Computed values

rock-salt LiCl (Fm-3m), +2% biaxial strain in the (001) plane, other dimensions held / PBEsol / electron effective mass 0.46 m_0
GeIrPd$_5$Si$_2$ (Amm2), +3% biaxial strain in (010), no Poisson relaxation / PET-OMAD-S (machine-learned potential) / strain energy E$_s$ 27.35 meV/atom / average in-plane stress (tensile positive) 9.408 GPa
CuPt-ordered AlAs$_2$Ga (R3m), at a pressure of 1 GPa / PBE / softest optical mode frequency at q = 0 (negative if unstable) 64.90 1/cm
Cu$_2$GaInO$_4$ (P$\bar{3}$m1), keeping the Cu$_2$InAlO$_4$ lattice / PBEsol / calculated smallest direct gap 1.207 eV